Simulation summary

formula & case & functional & remark & result \\
\hline
unsupported (101) nanosheet comprising 6 cationic layers of t-HfO$_2$ (P42/nmc) & planes indexed in a 3.6 × 3.6 × 5.2 Å lattice, bare surfaces, 2 indium replacing hafnium and 1 oxygen vacancy per 45 Å² cell, dopants in the middle of the film & one-shot HSE06 on r2SCAN+rVV10 orbitals and geometries & not checked against measurements; the doped film is only metastable & solution energy (taking up bixbyite In2O3 and giving off monoclinic HfO2) 0.905 eV per In \\
amorphous SiO$_2$ surface at a coverage of 4.1 OH per nm² & C atom (in C4H10Al; bonded to 2 H, C and Al; one of 2 alike) of reacted AlEt3 (split into C4H10Al (on O) and C2H5 (on Si)), at a coverage of 0.69/nm² & r2SCAN on r2SCAN+rVV10 geometries & one small patch, and a learned potential made the glass; the surface is metastable, as it has a lower form; other products may be lower & ground-state partial charge on C from Bader analysis -0.72 e; QTAIM charge of C in the presence of the core hole, including the hole's charge -1.36 e; increase in the adsorbate's Bader electron population with the core hole (an overestimate of the charge transfer) 0.10; range (max − min) of C 1s shifts over like atoms in the initial-state approximation 0.13 eV \\
overlayer of CH$_3$C on the Si-terminated hexagonal MoSi$_2$(10-11) surface & 1.07 nm² surface supercell & rev-vdW-DF2 & the surface itself rearranges & WF at 10.3 per nm² 3.60 eV; average net Bader charge on each adsorbate at 10.3 nm^-2 -1.63 e \\
amorphous InGaZnO4 (cooled at 3 K/ps) & O atom (bonded to 2 In, 1 Ga and 1 Zn; to 1 In, 1 Ga and 1 Zn without the defect; 3.56 Å from the defect) at interstitial H (charge +1; as a hydroxyl; nearest metals Zn at 2.5 Å, Zn at 2.6 Å, In at 2.7 Å, Zn at 2.9 Å and Zn at 3.0 Å) & r²SCAN & such values missed their lab check; a learned potential made the glass & nuclear quadrupole coupling constant C_Q of ¹⁷O 1.88 MHz; asymmetry η$_Q$ of the quadrupole coupling tensor 0.27 \\
single Ru atom on freestanding h-BN monolayer with a 21.8° tilt grain boundary of pentagon-heptagon (5-7) pairs containing N-N bonds & adatom binding site reached from the lower side & r2SCAN+rVV10 & - & Bader partial charge of ruthenium 0.74 e; Hirshfeld atomic spin moment, Ru 1.71 Bohr magnetons; net spin magnetization 2 Bohr magnetons; shortest Ru–N distance d$_{min}$ 1.90 Å \\
abstraction reaction IrF$_6$ + CH$_3$ → IrF$_5$ + CH$_3$F in the gas phase & - & ωB97X-D3(BJ) & - & length of the newly formed C–F bond in the second product 1.39 Å; Mayer's bond order for the new carbon-fluorine bond in the second-listed product 0.86; Hirshfeld charge on C in the second product -0.01 e \\
Be/F co-substituted anatase TiO$_2$ with 1 Be on the Ti sublattice and 2 F on the O sublattice per 8 f.u. & energetically preferred among sampled configurations, mechanically free, P1 structure, axes a ≤ b of the anatase parent cell & LDA & the same calculation in r2SCAN+rVV10 missed its lab check; the cell is polar, so this may be a frozen ferroelectric's response & frequency of the a-polarised soft phonon 223 1/cm; soft-mode frequency along the b axis 263 1/cm; frequency of the soft mode polarized along c 369 1/cm; soft-mode dielectric strength normalised to the sum over all polar phonons (E ∥ a) 0.13; soft-mode fraction of the ionic dielectric constant along b 0.25; Δε$_{soft}$/ε$_{ion}$ along c 0.22 \\
first transition state (TS1) along the pathway by which HF breaks the Si–N bond of Si(CH$_3$)(OH)$_2$-NHSiH$_3$ (a cluster representing SiCN) in water & 3 further explicit waters, etchant at 1 mol/L, associative path; at this point: Si-F forms & ωB97M-V/SMD//B3LYP-D4 & - & Wiberg bond index of the Si–N bond to the leaving group 0.51; IAO atomic charge at the Si centre 1.78 e; IAO charge on the leaving N -0.94 e; Wiberg bond index of the forming Si–F bond 0.12 \\
V_O in a-In-Ga-Zn-O (In:Ga:Zn = 2:3:1) & realization no. 7 of the 174-atom cell & HSE06 + transition-state theory with r2SCAN prefactors & a learned potential made the glass; not checked against measurements; a lower path may be missing & E$_a$ from an Arrhenius fit of the defect diffusivity over 100–400 °C, charge state +2 1.79 eV; common logarithm of the pre-exponential diffusion constant D₀ in cm² s⁻¹, charge state +2, 100 to 400 °C -0.3 \\
aqueous conversion of [Ga(C4H5O6)(H2O)5]²⁺ (octahedral, singlet, ligand bound by 1 carboxyl O, protonated at alcohol O ×2 and carboxyl O) to [Ga(C4H5O6)(H2O)4]²⁺ (octahedral, singlet, ligand bound by 1 alcohol OH and 1 carboxyl O, protonated at alcohol O, carboxyl O and coordinated alcohol O) & balanced by liquid water; ligand, in any protonation state: L-tartrate & PBE0-D3(BJ)/SMD//B3LYP-D4 with no outer waters & not checked against measurements & standard Gibbs energy change (ΔG°, 25 °C) 6.4 kJ mol⁻¹ \\
Al(Me-amd)Cl2 adsorbed on Al-terminated θ-CuAl2(001) & Me-amd: N,N'-dimethylacetamidinate & rev-vdW-DF2 & - & shortest Al(adsorbate)–Al(surface) bond length 2.79 Å; shortest interfacial N–Al bond, adsorbate N to surface Al 1.92 Å; shortest interfacial C–Al bond, adsorbate C to surface Al 2.17 Å; shortest interfacial Cl–Al bond, adsorbate Cl to surface Al 2.30 Å; largest Al-N bond length inside the adsorbate 2.02 Å; largest C-N bond length inside the adsorbate 1.54 Å \\
second intermediate in Si–Ge bond cleavage of SiH$_2$(OH)-Ge(SiH$_3$)$_3$ (SiGe cluster model) by HF in water & 3 further explicit waters, etchant at 1 mol/L, associative path; at this point: with the bond broken and a new group on the center & ωB97M-V/SMD//B3LYP-D4 & - & IAO atomic charge at the Si centre 1.43 e; IAO charge on the leaving Ge -0.64 e; Wiberg bond index of the newly formed Si–F bond 0.59 \\